Simulation summary

Within PBEsol, the (110) surface of beta-brass (CuZn) (Pm-3m) (6.2 Å film) is found to have a D(E) averaged from about 0.2 eV below to about 0.2 eV above E_F of 0.377 states/eV per atom.

MnFeB2 (Pmc21, #26) was studied in MACE-MPA-0 (machine-learned potential), where its compression modulus equals 197 GPa.

The (100) facet of MnP-type NiSi (film thickness 10.2 Å) was studied in LDA (remark: doubtful: it includes the strain energy of another functional's geometry), where its E_surf equals 2.57 J m-2.

Within PBEsol, LuNbO4 (P2/c, #13) is found to have a m_h* (harmonic average over directions) of 1.656 m0.